Simulation summary

When an In atom (neighbours O at 2.04, 2.11, 2.13, 2.14 and 2.44 Å; nearest metal Zn at 3.06 Å; 2.52 Å from the defect) at an O vacancy (charge +1; the missing O was bonded to 2 In and 2 Zn; nearest metals In at 2.0 Å, Zn at 2.4 Å, In at 2.5 Å, Zn at 2.7 Å and Zn at 2.8 Å) in In-Zn-O in the amorphous phase (In:Zn at. ratio 1:3) is calculated with LAK on r2SCAN geometries (remark: a learned potential made the glass; it may ionize in a larger cell; this form is never the stable one in HSE06), the net s spin on the atom (in its PAW sphere) is 0.005 electrons, the net p spin on the atom (in its PAW sphere) is 0.001 electrons and the net d spin on the atom (in its PAW sphere) is 0.002 electrons.
We ran optB88-vdW//rev-vdW-DF2 on the HCl/Ir(111) adsorption system (remark: the same calculation in rev-vdW-DF2 missed its lab check on binding energies) and found that its harmonic free energy of adsorption at 10 Pa (200 °C) is 0.67 eV, its harmonic free energy of adsorption at 10 Pa (300 °C) is 0.86 eV and its harmonic free energy of adsorption at 10 Pa (400 °C) is 1.04 eV.
We ran LAK ΔSCF on r2SCAN geometries on an O atom (neighbours Ga at 1.87 Å (which has 4 O), Ga at 1.90 Å (5 O), Zn at 1.96 Å (4 O)) in Ga-Zn-O in the amorphous phase (Ga:Zn at. ratio 1:1) (quenched sample no. 2, free of defects) (remark: not checked against measurements; a learned potential made the glass) and found that its core-level O 1s binding-energy shift (relative to its element's mean in the defect-free film) is -0.48 eV.
When a C atom (bonded to 2 H, O and C; one of 4 alike) of intact adsorbed Si(OEt)4 on a-InGaZnO4 functionalized with OH at 6.9 groups/nm² (areal coverage of 0.86 per square nanometer) is calculated with r2SCAN ΔSCF on r2SCAN+rVV10 geometries (remark: not checked against measurements; one small patch, and a learned potential made the glass; the surface is metastable, as it has a lower form; partly dissociated, with a bond stretched by over 18%; a bond of the surface opens), the core-level C 1s binding-energy shift (relative to C bonded to 2 H, O and C in gaseous Si(OEt)4) is -1.03 eV, the initial-state part of the C 1s shift (relative to C bonded to 2 H, O and C in gaseous Si(OEt)4) is -0.12 eV and the final-state (screening) part of the C 1s shift (relative to C bonded to 2 H, O and C in gaseous Si(OEt)4) is -0.91 eV.
When the reaction H2* → 2 H* on Si/Ti-terminated C54-TiSi2(131) (axes a < b < c) is calculated with r2SCAN+rVV10//rev-vdW-DF2 (remark: the same calculation in rev-vdW-DF2 missed its lab check), the activation barrier from the adsorbed reactant is 0.42 eV and the energy of the transition state relative to the gas-phase reactant is -0.01 eV.
When the reaction [C6H6N]* + GaMe3 → Me* + [C6H6N]GaMe2 (GaMe3 = trimethylgallium) at a full inhibitor layer of aniline (bound by aniline + OH* → C6H6N* + H2O; 4.5 per nm²) on amorphous Al2O3 with 7.2 OH per nm² (1.11 nm² cell) is calculated with rev-vdW-DF2//r2SCAN+rVV10 (remark: not checked against measurements; one patch of a glass that a learned potential made; the slab has a lower form), the reaction energy (from the separated reactants to the separated products) is 2.06 eV.
We ran optB88-vdW//rev-vdW-DF2 on *NH3 + *Br → *NH2 + *HBr on the mixed Al/Sc-terminated Al3Sc(111) surface (remark: the same calculation in rev-vdW-DF2 missed its lab check) and found that its activation barrier from the separately adsorbed reactants is 1.59 eV.
When the reaction Sn (second layer) + Si (top layer) → Sn (top layer) + Si (second layer) (direct exchange between the top two layers; the two bonded atoms swap places directly, with no adatom or vacancy to help) on H-covered Si(001)-2×1, strained by +3.0% in its plane (2.51 nm² cell) is calculated with rev-vdW-DF2//r2SCAN+rVV10 (remark: not checked against measurements), the activation barrier is 2.80 eV, the reverse barrier is 2.66 eV and the overall barrier (largest rise from any state to a later one) is 2.86 eV.
We ran r²SCAN on a Zn atom (bonded to 4 O at 1.98 to 2.13 Å) in amorphous In-Zn oxide (In:Zn = 1:5) (defect-free, quenched sample 1) (remark: such values missed their lab check; a learned potential made the glass) and found that its quadrupole coupling C_Q of ⁶⁷Zn is 20.9 MHz and its field-gradient asymmetry η is 0.82.
When interstitial O near the interfaces of the Si(001)/SiO2/ZrO2 stack (3.2 Å into the amorphous ZrO2 from interface 3, the second interface of SiO2 with ZrO2, bonded to 3 Zr at charge -2) is calculated with HISS (remark: one site in one model; shallow levels aren't counted), the stable charge across the gap of Si is -2 e.
When aqueous-phase scission of the silicon–nitrogen bond in Si(OH)3-N(CH3)2 (a molecular model for SiCN) by the F⁻ ion (3 additional explicit water molecules, 1 M etchant, associative mechanism) is calculated with PBE0-D3(BJ)/SMD//B3LYP-D4 (remark: this method missed its lab check; the change with temperature is unreliable; ωB97M-V's Si-N barriers are far below those from measured etch rates), the log10 of the Eyring rate per bond in s⁻¹ (80 °C, 1 mol/L of etchant) is 3.0.
When a surface O atom (bonded to H and Ga, and to Mo of the adsorbate; 0.1 Å below the adsorbate-free surface's top heavy atom; one of 2 alike) beside the adsorbed product of the step O-H* + MoO2Cl2 → O-MoO2Cl* + HCl on GaN(0001), with OH on three in four of the top Ga atoms and H2O on the rest (coverage 0.95 per nm²) is calculated with PBEsol ΔSCF on r2SCAN+rVV10 geometries (remark: its lab check passed, but had no case like this; the slab has an unscreened polarization field; the surface is metastable, as it has a lower form; the slab's own field lowers the top's lines by roughly 0.2 eV against the substrate's; the product may have lower forms), the core-level O 1s binding energy (from the vacuum level of the adsorbate-free surface, calibrated to one measured line) is 536.36 eV.
We ran DD-PBE0 on one N atom replacing one O atom in amorphous Ga-Zn oxide (Ga:Zn atomic ratio 1:2) (4-fold O site, pre-defect Zn–O distances 1.95/1.97/2.00/2.02 Å) (remark: a learned potential made the glass; not checked against measurements, and a related check on crystals missed; one site in one model) and found that its transition level below conduction band (+1/-1) is 1.50 eV and its transition level above valence band (+1/-1) is 2.47 eV.
When the reaction HCl* + O* → OH* + Cl* on Ni/Si-terminated NiSi(111) is calculated with harmonic transition-state theory on optB88-vdW//rev-vdW-DF2 (remark: the same calculation in rev-vdW-DF2 missed its lab check on barriers), the log10 of the forward rate constant in s⁻¹ (200 °C, per site at unit coverages) is 11.4, the log10 of the forward rate constant in s⁻¹ (300 °C, per site at unit coverages) is 11.4, the log10 of the forward rate constant in s⁻¹ (400 °C, per site at unit coverages) is 11.4 and the log10 of the backward rate constant in s⁻¹ (300 °C, per site at unit coverages) is 0.5.
When Fe substituting for Si (Fe_Si) in sinoite (disilicon dinitride oxide) (charge -2, spin 2, about C1 symmetry, nucleus: Si with 1 O at 1.64 Å and 3 N at 1.64 to 1.75 Å, 3.04 Å from the atom with the most spin) is calculated with HSE (remark: the isotropic part lacks core polarization), the isotropic ²⁹Si hyperfine coupling a is 2.00 MHz and the axial ²⁹Si hyperfine coupling b (A∥ = a + 2b) is -0.48 MHz.
We ran PBE0-D3(BJ)//ωB97X-D3(BJ) on the gas-phase DEA reaction e⁻ + AsCl → As + Cl⁻ (remark: not checked against measurements) and found that its thermochemical threshold energy at 0 K is -0.29 eV.
When a C atom (in a molecule with no bond to the surface; bonded to 3 H and C; one of 4 alike) of intact adsorbed SiH2(NEt2)2 on a-SiO2 functionalized with OH at 4.1 groups/nm² (areal coverage of 0.69 per square nanometer) is calculated with HSE06 ΔSCF on r2SCAN+rVV10 geometries (remark: its lab check passed, but had no case like this; one small patch, and a learned potential made the glass; the surface is metastable, as it has a lower form), the core-level C 1s binding energy (from the vacuum level of the adsorbate-free surface, calibrated to one measured line) is 290.11 eV.
We ran r2SCAN+rVV10 on Hf adsorbed on free-standing single-layer 2H-WSe2 (remark: the same atoms are lower as another defect; not checked against measurements) and found that its binding energy of the free neutral atom to the sheet (positive if bound) is 1.79 eV.
We ran r2SCAN+rVV10 on aniline adsorbed on bare TiN(100) (associative (non-dissociative) adsorption at 0.86 nm⁻²) (remark: this method missed its lab check) and found that its adsorption energy (negative if bound) is -1.35 eV.
When an O vacancy near the interface of SiO2 on 4H-SiC(11-20) (3.9 Å into the amorphous SiO2 from interface 1, at a site bonded to 2 Si) is calculated with TASK (remark: one site in one model; shallow levels aren't counted), the stable charge across the gap of 4H-SiC is 0.00 e.
We ran HISS on interstitial H in the near-interface region of the Al2O3/GaN(0001) system (a-Al2O3 on N-face GaN(000-1), interface 2, 2.0 Å into the a-Al2O3, 1 O neighbours for q = +1, 2 Al for q = -1) (remark: one site in one model; shallow levels aren't counted; its depth differs with its charge) and found that its stable charge with the Fermi level at the VBM of GaN is 1 e and its stable charge with the Fermi level at the CBM of GaN is -1 e.
When a surface Si atom (bonded to 3 Co and Si, and to Si of the adsorbate; level with the adsorbate-free surface's top heavy atom) beside intact adsorbed SiCl2 on bare CoSi2(111), ending in a Si-Co-Si trilayer (coverage 0.91 per nm²) is calculated with PBEsol ΔSCF on r2SCAN+rVV10 geometries (remark: its lab check passed, but had no case like this), the core-level Si 2p3/2 binding energy (from the Fermi level, calibrated to one measured line) is 99.03 eV and the core-level Si 2p3/2 binding-energy shift (relative to the substrate's own line) is -0.55 eV.
When the gas-phase reaction Ga(iPr)3 + HF → Ga(iPr)2F + C3H8 is calculated with CCSD(T)//PBE0-D3(BJ) (remark: not checked against measurements; the barrier from the reactants' complex may be much higher), the activation enthalpy at 298 K (one step, from separated reactants) is 17.3 kJ/mol.
When Ge (germanium) (space group Fd-3m) (under equibiaxial tensile strain in the (110) plane, relaxed along the normal) is calculated with r²SCAN, the volume change (at 0.8% biaxial strain) is 1.3 %, the volume change (at 2% biaxial strain) is 3.3 %, the volume change (at 4% biaxial strain) is 6.7 %, the volume change (at 6% biaxial strain) is 10.3 %, the volume change (at 8% biaxial strain) is 14.0 % and the volume change (at 10% biaxial strain) is 17.7 %.
We ran rev-vdW-DF2 on adsorbed NbCl4 on Si-terminated NbSi2(10-12) and found that its zero-point energy change on adsorption is 0.02 eV, its net Bader charge on the adsorbate is -1.32 e, its work function change on adsorption (one adsorbate per 1.53 nm²) is 0.21 eV and its highest harmonic wavenumber of the adsorbate is 256 cm-1.
We ran PBE0-D3(BJ)/SMD//B3LYP-D4 on the aqueous cleavage of the Si-O bond of SiF2-O in the ring SiF2O(SiH2O)3 (a cluster model of SiO2) by water (helped by H3PO4) (3 additional explicit water molecules, 1 M etchant, associative mechanism) (remark: this method missed its lab check; the change with temperature is unreliable) and found that its log10 of the Eyring rate per bond in s⁻¹ (80 °C, 1 mol/L of etchant) is 3.4 and its log10 of the Eyring rate per bond in s⁻¹ (160 °C, 1 mol/L of etchant) is 3.2.
When C at the coherent twin boundary of a Σ3 (111)[1-10] symmetric tilt bicrystal of fcc Cu (interstitial occupancy, solute areal density of 6.02×10¹⁴ cm⁻²) is calculated with PBEsol + Landauer transport (remark: the same calculation in r2SCAN missed its lab check on pure metals' clean boundaries; the solute hardly binds there; the solute's site lies off the boundary plane), the specific resistance added to the clean boundary's is 0.471 fΩ m², the specific resistance is 0.500 fΩ m², the mean electron reflection probability is 35.8 % and the Landauer conductance per area is 0.7158 ×10¹⁵ S/m².
We ran rev-vdW-DF2//r2SCAN+rVV10 on the reaction [C6H13S]* + HfCp(NMe2)3 → NMe2* + [C6H13S]Hf(C5H5)(NMe2)2 (HfCp(NMe2)3 = (cyclopentadienyl)tris(dimethylamido)hafnium) at a full inhibitor layer of hexanethiol (bound by HexSH + OH* → C6H13S* + H2O; 4.2 per nm²), less one molecule per cell, on amorphous HfO2 with 6.7 OH per 100 Å² of surface (simulation cell cross-section 1.19 nm²) (remark: not checked against measurements; one patch of a glass that a learned potential made) and found that its reaction energy (from the separated reactants to the adsorbed products) is -0.76 eV and its reaction energy (from the separated reactants to the separated products) is 0.04 eV.
When an O atom (bonded to 3 In and 1 Zn; 2.58 Å from the defect) at interstitial H (charge -1; as H on metal; nearest metals Ga at 1.8 Å, In at 1.8 Å, Zn at 2.5 Å, In at 2.8 Å and Ga at 2.8 Å) in amorphous mixed oxide of indium, gallium and zinc in the atomic proportions 4:2:3 is calculated with LAK on r2SCAN geometries (remark: such values missed their lab check; a learned potential made the glass; usually not the lowest form at this charge), the quadrupole coupling C_Q of ¹⁷O is -2.15 MHz.
We ran r²SCAN on a vacancy of P in zinc-blende InP (space group F-43m) (net spin 1 μB at charge +2 and 0 μB at charge +1) (remark: one charge is never the lowest (negative U); one vibration describes it poorly; one charge would lose its carrier to a band; from an extrapolated curve; such values missed their lab check) and found that its Huang Rhys factor (charge +2, from the geometry of charge +1) is 82.
We ran PBEsol + defect scattering theory on interstitial P in Nb (space group Im-3m) and found that its residual resistivity in the dilute limit is 8.18 μΩ cm per at.%.
When Sr (space group Im-3m) (r2SCAN structure) is calculated with r2SCAN + Boltzmann transport with a constant mean free path (remark: not checked against measurements), the transverse orbital magnetoresistance Δρ/ρ (averaged over three axes, with field times mean free path at 100 T nm) is 4.2 %, the transverse orbital magnetoresistance Δρ/ρ (averaged over three axes, with field times mean free path at 1000 T nm) is 95 %, the longitudinal orbital magnetoresistance Δρ/ρ (averaged over three axes, with field times mean free path at 100 T nm) is 3.5 % and the longitudinal orbital magnetoresistance Δρ/ρ (averaged over three axes, with field times mean free path at 1000 T nm) is 79 %.